Compound	Space group	System	Functional	Remark	(+/0) CTL above the VBM [eV]	(+/0) CTL below the CBM [eV]
alpha-tin monoxide	P4/nmm	point defect Li_i	HSE06 + a hydrogenic model with r2SCAN's band mass	an unsure finite-size correction; a lower state may be missing; this method missed its lab check	0.33	0.01